{"compound": "K2Ac2NpS6", "space_group": "C2/m", "method": "r2SCAN+rVV10", "electrons per atom (filled shells, Np 5f)": 3.9, "band centre from the valence band top (filled shells, Np 5f) [eV]": -0.64, "electrons per atom (filled shells, S 3p)": 4.7, "band centre from the valence band top (filled shells, S 3p) [eV]": -1.67}
{"compound": "Mg8Rh2Ir", "space_group": "C2/m", "method": "r²SCAN", "calculated band gap [eV]": 0.00}
{"compound": "Sr2Cu6P5", "space_group": "I4/mmm", "method": "r²SCAN", "electrons per atom (filled shells, Cu 3d)": 9.7, "band centre from the Fermi level (filled shells, Cu 3d) [eV]": -3.44, "electrons per atom (filled shells, P 3p)": 4.2, "band centre from the Fermi level (filled shells, P 3p) [eV]": -4.31}
{"compound": "Na3CrPu2Te6", "space_group": "C2/m", "method": "r2SCAN+rVV10", "site moments (Cr) [μB]": 3.33, "site moments (Pu) [μB]": 4.95}
{"compound": "SrMgSbF", "space_group": "P4/nmm", "method": "r2SCAN + spin-orbit coupling", "valence spin splitting [meV]": 0.00, "valence spin splitting coefficient α [eV Å]": 0.00, "conduction spin splitting [meV]": 0.00, "conduction spin splitting coefficient α [eV Å]": 0.00}
{"compound": "DySb", "space_group": "Pm-3m", "method": "r2SCAN+rVV10", "remark": "elastically unstable", "density [g/cm³]": 8.84}
{"compound": "Nd2ThS5", "space_group": "Pnma", "method": "r²SCAN", "remark": "4f levels left out", "energy above hull [meV/atom]": 0.0, "density [g/cm³]": 5.97, "formation energy with spin-orbit coupling [eV/atom]": -2.354}
{"compound": "BaYSi2", "space_group": "Cmcm", "method": "r²SCAN", "bulk modulus [GPa]": 51}
{"compound": "NiIr2", "space_group": "I4/mmm", "method": "r²SCAN", "nearest neighbours (Ni–Ir) [Å]": 2.59}
{"compound": "La4BiTeS2", "space_group": "Imma", "method": "r2SCAN+rVV10", "mean interband ε2 from 800 to 2500 nm": 12}
{"compound": "BaPdScS3", "space_group": "Cmcm", "method": "r²SCAN", "volume [Å³/atom]": 21.9}
{"compound": "Au3Sn2Ge2", "space_group": "C2/m", "method": "r²SCAN", "resistivity times mean free path along worst axis [×10⁻¹⁶ Ω m²]": 18.0}
{"compound": "MnPd4Zn", "space_group": "C2/m", "method": "r²SCAN", "electrons per atom (filled shells, Mn 3d)": 5.4, "band centre from the Fermi level (filled shells, Mn 3d) [eV]": -3.17, "electrons per atom (filled shells, Pd 4d)": 9.5, "band centre from the Fermi level (filled shells, Pd 4d) [eV]": -2.71, "electrons per atom (filled shells, Zn 3d)": 10, "band centre from the Fermi level (filled shells, Zn 3d) [eV]": -7.17}
{"compound": "Hf2Ta3Ga4", "space_group": "P21/c", "method": "r²SCAN", "electrons per atom (filled shells, Ga 4p)": 2.4, "band centre from the Fermi level (filled shells, Ga 4p) [eV]": -2.83}
{"compound": "La2AgZn7", "space_group": "P-4m2", "method": "r²SCAN", "colour CIELAB (L*)": 82, "colour CIELAB (a*)": 2, "colour CIELAB (b*)": 0.00, "colour CIELAB (C*)": 2}
{"compound": "La8Bi3Sb3", "space_group": "C2", "method": "r2SCAN+rVV10", "mean Bader charge (La) [e]": 1.30, "mean Bader charge (Bi) [e]": -1.67, "mean Bader charge (Sb) [e]": -1.79}
{"compound": "La3Ir2Sn4", "space_group": "C2/m", "method": "r²SCAN", "shear modulus [GPa]": 36.1, "Young's modulus [GPa]": 93.8, "Poisson ratio": 0.30, "density [g/cm³]": 8.98, "hydrostatic bulk modulus [GPa]": 76.5, "universal anisotropy index": 1.3}
{"compound": "Ag3In", "space_group": "P6_3/mmc", "method": "r²SCAN", "absorption of a small sphere in water (400 to 700 nm) [μm²/μm³]": 21, "absorption of a small sphere in water (700 to 1350 nm) [μm²/μm³]": 1.5}
{"compound": "BaSrCu4V4O16", "space_group": "I-42d", "method": "HSE", "calculated least direct gap [eV]": 3.57}
{"compound": "C12H22O6Zn", "space_group": "P-1", "method": "HSE", "calculated least direct gap [eV]": 4.35, "calculated band gap with spin-orbit coupling [eV]": 4.26}
{"compound": "Be3Mn4Ge3O12S", "space_group": "P-43n", "method": "r2SCAN+U", "field gradient Vzz (Be) [×10²¹ V/m²]": 0.024, "field gradient's asymmetry (Be)": 0.00, "quadrupole coupling size (Be) [MHz]": 0.030, "highest NQR line (Be) [MHz]": 0.015, "field gradient Vzz (Mn) [×10²¹ V/m²]": -1.56, "field gradient's asymmetry (Mn)": 0.00}
{"compound": "Pt2Ag2Au3", "space_group": "C2/m", "method": "r²SCAN", "remark": "metallic, and in good metals electrons carry most of the heat", "bulk over shear modulus": 4.28, "longitudinal sound speed [km/s]": 3.52, "transverse sound speed [km/s]": 1.49, "mean sound speed [km/s]": 1.68, "Debye temperature [K]": 196, "minimum lattice thermal conductivity [W/(m K)]": 0.55}
{"compound": "RbKCdPb", "space_group": "Ama2", "method": "r2SCAN shifted to the HSE06 gap", "refractive index at 589 nm (along a)": 3.74, "refractive index at 589 nm (along b)": 3.48, "refractive index at 589 nm (along c)": 2.16}
{"compound": "HfGeTe4", "space_group": "Cmc2_1", "method": "r2SCAN+rVV10", "electron mass (along a) [m_e]": 0.33, "electron mass (along c) [m_e]": 0.38, "electron mass (along b) [m_e]": 0.55}